compound & system & method & remark & result \\
\hline
a-SiO2 with a surface OH coverage of 4.1 per nm² & WF6 adsorbed, 1.45 nm² cell, gas at 10 Pa & transition-state theory on optB88-vdW//r2SCAN+rVV10 & not checked against measurements; one patch of a glass that a learned potential made; the slab has a lower form & log10 θeq of the intact molecule at 250 °C, neglecting reactions -6.3 \\
amorphous InGaZnO4 & Zn atom (bonded to 4 O; 2.95 Å from the defect) at interstitial H (charge +1; as a hydroxyl; nearest metals Ga at 2.4 Å, Zn at 2.5 Å, Zn at 2.7 Å, Zn at 2.8 Å and Ga at 2.9 Å) & LAK on r2SCAN geometries & such values missed their lab check; a learned potential made the glass; includes a lasting rearrangement of the glass & ⁶⁷Zn C_Q -14.8 MHz \\